RPBE//rev-vdW-DF2 gives the surface reaction CH$_{3}$C(CH)CH$_{3}$_ads → CH$_{3}$C(C)CH$_{3}$_ads + H_ads on single-crystal Ru(0001) a barrier height from the adsorbed reactant to the transition state of 0.09 eV.